DFT results

compound, space group, system, method, remark, result
hexagonal Ag₁₃RhBa₁₄Sb₁₃H, #174, -, HSEsol, -, density ρ 6.56 g/cm^3; energy above the convex hull of competing phases 64 meV/atom
monoclinic NaMg₂AlTe₄ (sodium magnesium aluminum telluride), #7, -, HSE06, -, computed energy band gap 2.85 eV
orthorhombic RbGeOF, #33, -, HSE06, -, net magnetic moment μ 0.00 μB per atom
monoclinic MgCa₂Li₄Si₂N₆, #12, -, r2SCAN, -, density ρ 2.82 g/cm^3; energy above the convex hull of competing phases -12 meV/atom; cohesive energy per atom 4.49 eV/atom
monoclinic MnCaSiO₅, #15, -, PBE0, -, net magnetic moment μ 0.00 μB per atom
monoclinic Ba₅Sb₂P, #15, -, r²SCAN+rVV10, the magnetic order is undecided, maximum local moment m_max 0.08 μB; saturation magnetic polarisation Js 0.03 T; absolute value of the spin polarization at EF 58 %
hexagonal Hf-Ni-Pd compound Hf₄Ni₃Pd₉, #187, "point defect Va_Ni⁰, Ni-rich", r2SCAN, -, formation enthalpy 1.70 eV
triclinic Ca₄HfN₄ (calcium hafnium nitride), #2, "point defect Va_N⁰, N-rich", r2SCAN, -, formation enthalpy 2.98 eV
rhombohedral Pt₅Cd₂AlSi₇ (platinum cadmium aluminum silicide), #160, -, r2SCAN, -, mean atomic volume 17.0 Å³/atom
hexagonal Hf₄AsN₄Te, #187, -, r2SCAN, -, net magnetic moment μ 0.00 μB per atom
Bi2Zr6O15, P21, -, HSE06, -, "computed smallest direct band-gap energy Eg,dir 3.63 eV"
monoclinic ScVO₄ (scandium vanadate), #12, -, r2SCAN, -, modulus of elasticity in shear 48 GPa; elastic modulus 129 GPa